First-principles data

formula & case & method & remark & result \\
\hline
a-Si$_3$N$_4$ slab terminated by NH$_2$ (4.3 nm⁻²) and NH (4.3 nm⁻²) & MoCl5 adsorbed on a full inhibitor layer of 2,2,6,6-tetramethyl-3,5-heptanedione (enol) (bound by Hthd + NH2* → C11H19O2* + NH3; 1.7 per nm²), less one molecule per cell,, 1.16 nm² cell & transition-state theory on optB88-vdW//r2SCAN+rVV10 & not checked against measurements; one patch of a glass that a learned potential made; the adsorbed precursor is ionized, so this holds only at about one per cell; the reference layer relaxed to a lower form; the slab has a lower form; with estimated vibrations & molecular desorption activation energy from the local Arrhenius slope at 400 °C 1.18 eV; lg(k$_{des}$/s⁻¹), molecular desorption, T = 250 °C 5.1; lg(k$_{des}$/s⁻¹), molecular desorption, T = 400 °C 7.7; lg(k$_{des}$/s⁻¹), molecular desorption, T = 550 °C 9.3 \\
amorphous SiO$_2$ with 4.1 OH/nm² & (1-ethyl-1,4-cyclohexadiene)(ethylbenzene)ruthenium adsorbed on a full inhibitor layer of butylphosphonic acid (bound by BuPO3H2 + OH* → PC4H10O3* + H2O; 3.4 per nm²), less one molecule per cell,, 1.45 nm² cell & transition-state theory on HSE06-D3(BJ)//r2SCAN+rVV10 & not checked against measurements; one patch of a glass that a learned potential made; the slab has a lower form; with estimated vibrations & molecular desorption activation energy from the local Arrhenius slope at 250 °C 0.96 eV; lg(k$_{des}$/s⁻¹), molecular desorption, T = 150 °C 7.6; lg(k$_{des}$/s⁻¹), molecular desorption, T = 250 °C 9.8; lg(k$_{des}$/s⁻¹), molecular desorption, T = 350 °C 11.3 \\